Simulation summary

Within HLE17, double perovskite Sr2AlTaO6 (No. 225) (remark: doubtful) is found to have a hole mass (harmonic mean over directions) of 1.322 m_e. vacancy-ordered double perovskite Rb2SeBr6 (external pressure of 2 GPa) was studied in DFT-PBEsol (remark: doubtful), where its hole mass (harmonic mean over directions) equals 0.835 m_e. triclinic CaAsP2 (No. 2) was studied in GLLB-SC, where its hole mass (harmonic mean over directions) equals 0.513 m_e. rhombohedral MgCd4S3Se2 (No. 160) was studied in DFT-PBEsol, where its hole mass (harmonic mean over directions) equals 0.351 m_e. hexagonal ZnSnSSe (No. 186) (+1% biaxial strain parallel to (0001), zero out-of-plane strain) was studied in r²SCAN+rVV10, where its hole mass (harmonic mean over directions) equals 0.607 m_e, its energy relative to the unstrained cell equals 1.552 meV/atom and its mean in-plane stress, positive in tension equals 1.032 GPa. Within r²SCAN+D3(BJ), triclinic C14H16Cl2N2O6 (No. 2) (external pressure of 8 GPa) (remark: doubtful) is found to have a hole mass (harmonic mean over directions) of 3.826 m_e. Within DFT (LDA), monoclinic C6N6Se3 (No. 11) is found to have a hole mass (harmonic mean over directions) of 0.691 m_e. Within SCAN, Ga3Al3Sb2PAs3 (Cm) is found to have a hole mass (harmonic mean over directions) of 0.171 m_e. Within SOGGA11, tetragonal CaTiO3 (No. 140) is found to have a hole mass (harmonic mean over directions) of 1.930 m_e. Within mBEEF, trigonal KAcFeH6 (No. 156) (remark: doubtful: it relaxed to a cell whose proportions differ from the given one's by over 8%) is found to have a hole mass (harmonic mean over directions) of 9.112 m_e. trigonal Sb4TeSe3Cl4 (No. 156) (-0.8% (0001) biaxial strain) was studied in DFT (LDA), where its hole mass (harmonic mean over directions) equals 0.582 m_e, its energy relative to the unstrained cell equals 0.734 meV/atom and its mean in-plane stress, positive in tension equals -0.551 GPa. PbZnS2 (P3m1) (at 2 GPa) was studied in DFT-r2SCAN, where its hole mass (harmonic mean over directions) equals 0.561 m_e. Within rVV10, monoclinic C6H16I2N2Pd (No. 15) (external pressure of 3 GPa) (remark: doubtful) is found to have a hole mass (harmonic mean over directions) of 1.663 m_e. orthorhombic ZnH2 (No. 60) was studied in DFT-PBEsol, where its hole mass (harmonic mean over directions) equals 0.383 m_e, its shear modulus (Hill average) equals 33.53 GPa, its Young's modulus (Hill average) equals 87.43 GPa, its Poisson's ratio (Hill average) equals 0.304, its longitudinal speed of sound in a polycrystal equals 5.139 km/s and its transverse speed of sound in a polycrystal equals 2.728 km/s. Sr2Al2O5 (Immm) was studied in DFT-r2SCAN, where its hole mass (harmonic mean over directions) equals 1.753 m_e. Within DFT-PBEsol, LaAsO4 (I41/a) is found to have a hole mass (harmonic mean over directions) of 2.286 m_e.